According to r2SCAN+rVV10, NiPd2 in P-3m1 has an energy of the lowest non-ferromagnetic order relative to the ferromagnetic state of -19 meV per magnetic atom. According to r2SCAN+rVV10, BiAuSc2O6 in P1 has a mean atomic volume of 12.6 A^3/atom. According to r2SCAN+U+rVV10, Co2SnO5 in P21/c (no spin) has a mass density of 6.80 g/cm^3. At the r2SCAN level, Ru3H in P6322 shows a net magnetization of 0.00 Bohr magnetons per atom. At the r2SCAN level, Co9B in Cmcm shows a formation enthalpy of -0.02 eV/atom. At the r2SCAN level, Ba2NiRuTe6 in P21/m shows a mass density of 6.53 g/cm^3, an energy relative to competing phases of 211 meV atom⁻¹, a cohesive energy per atom of 3.69 eV/atom and a N(EF) of 0.36 per eV per atom. At the r2SCAN level, the (11-21) WC-type VN surface shows a vacuum work function of 3.27 eV. As measured, VN (Fm-3m) has a work function of 3.56 eV. According to r2SCAN, BiVO4 in C2 has a formation enthalpy of -1.98 eV/atom. At the r2SCAN level, Zr3Mo2Co2Si2 in P21 (remark: the magnetic order is undecided) shows a net magnetization of 0.00 Bohr magnetons per atom. At the r2SCAN level, MnBe3 in Pmmn shows a mean atomic volume of 9.0 A^3/atom. At the r2SCAN level, InW6O6 in P-31m shows a formation enthalpy of -1.35 eV/atom. According to r2SCAN, Ti6Mn6Fe3Ga2Si in P-3m1 (remark: the magnetic order is undecided) has a net magnetization of 0.33 Bohr magnetons per atom. According to PBEsol, Cu9Co8Se16 in I-42m has a mean atomic volume of 18.6 A^3/atom. At the r2SCAN+U level, the (12-32) Mg4NiMn3O8 surface in R-3m shows a specific surface energy of 1.50 J m-2. At the r2SCAN level, Ti2Ga2N in C2/m shows a mass density of 6.23 g/cm^3, an energy relative to competing phases of 78 meV atom⁻¹, a cohesive energy per atom of 4.97 eV/atom and a N(EF) of 0.37 per eV per atom. According to r2SCAN+rVV10, Ni6Cu2Ge7Si in Pm has a shear modulus of 43.2 GPa and a modulus of elasticity of 117 GPa. According to r2SCAN, MnRu4 in R-3m has a maximum on-site magnetic moment of 3.43 Bohr magnetons, a magnetic polarization J of 0.00 T, an unsigned degree of spin polarisation at EF of 0.00 % and an energy of the lowest non-ferromagnetic order relative to the ferromagnetic state of -231 meV per magnetic atom. According to r2SCAN+rVV10, Mn2(CN2)S2 in C2/m has a maximum on-site magnetic moment of 3.32 Bohr magnetons, a magnetic polarization J of 0.00 T and an energy of the lowest non-ferromagnetic order relative to the ferromagnetic state of -85 meV per magnetic atom. According to HSE06, Cs2SiH6 in Fm-3m has a calculated smallest direct band-gap energy Eg,dir of 3.79 eV. According to r2SCAN, Ti2O3 in Fddd has a formation enthalpy of -3.13 eV/atom. Experimentally, Ti2O3 (corundum, R-3c) has a formation enthalpy of -367 kcal/mol. At the r2SCAN level, GeWO4 in Pnna shows a formation enthalpy of -1.93 eV/atom. According to r2SCAN, the (1 0 0) CuZn surface in P213 has a vacuum work function of 4.46 eV. At the r2SCAN+U level, TmFeO3 in Pnma shows a formation enthalpy of -2.93 eV/atom. At the r2SCAN+rVV10 level, MgPdBi2 in Amm2 shows a formation enthalpy of -0.21 eV/atom.